First-principles data

We ran DFT-HSE06 on the point defect Fe_{Al} in tetragonal Ta2MoAlN2 in P4/nmm, tetragonal (1 of 8 replaced) and found that its mean density of states in a window of roughly ±0.4 eV centred on EF is 0.209 states/eV per atom.

We ran r2SCAN+D3(BJ) on trigonal Pt5S5Se3Te2 in P3m1, trigonal and found that its a-axis length is 3.710 Å and its c lattice constant is 25.37 Å.

When the neutral point defect V_{Co} (next to 7 Al, 6 Co and 1 Nb) in orthorhombic NbCo6Al5 in Cmmm, orthorhombic (36-atom host supercell, chemical potentials taken from the elemental phases) is calculated with SOGGA (remark: doubtful: it includes the strain energy of another functional's geometry), the E_form is 1.25 eV.

When Pd5Sn2 in Ibam is calculated with DFT-PBEsol (remark: without LO-TO splitting), the ω_max(Γ) is 229 cm⁻¹.

We ran HISS on the point defect Bi_{Sn} in cubic Ba4LaSn3O12 in Im-3m, cubic (1 of 6 replaced) and found that its mean density of states in a window of roughly ±0.4 eV centred on EF is 0.505 states/eV per atom.

We ran r2SCAN+SOC on a monoclinic Ba2Ir2BGe2(010) slab in C2/m, monoclinic (8.6 Å thick film) and found that its vacuum work function is 3.53 eV.

We ran MACE-MPA-0 (machine-learned potential) on tetragonal Mn4Co3Ni in P4/mmm, tetragonal and found that its C44 is 134.6 GPa, its ν (Hill average) is 0.268, its polycrystalline longitudinal sound velocity is 6.141 km s⁻¹, its transverse sound velocity vt of the polycrystalline aggregate is 3.456 km s⁻¹ and its Debye temperature derived from elastic moduli is 498.9 K.

We ran DFT-r2SCAN on a tetragonal BaCuSn(100) slab in P4/nmm, tetragonal (9.4 Å thick film) and found that its vacuum work function is 2.77 eV.

When the neutral point defect V_{Ti} (14-fold site) in rhombohedral Ti7Al6 in R-3m, rhombohedral (52 atoms per supercell) is calculated with DFT-HSE06, the mean density of states in a window of roughly ±0.4 eV centred on EF is 0.515 states/eV per atom.

We ran DFT-PBEsol on tetragonal IrCoNi4Al6 in I4mm, tetragonal and found that its mean density of states in a window of roughly ±0.4 eV centred on EF is 0.489 states/eV per atom.

When a tetragonal FeCoPt2(100) slab in I4/mmm, tetragonal (7.5 Å thick film) is calculated with DFT-r2SCAN, the mean density of states in a window of roughly ±0.2 eV centred on EF is 0.656 states/eV per atom, the spin polarization near the Fermi level is -45.29 % and the maximum spin magnetic moment on a single atom is 3.374 Bohr magnetons.

We ran r2SCAN+SOC on a neutral Ba vacancy (next to 4 Au and 3 Cu) in Ba2AuCu in Pmc21 (32-atom cell, from the pure elements) (remark: doubtful: it includes the strain energy of another functional's geometry) and found that its E_form is 1.71 eV.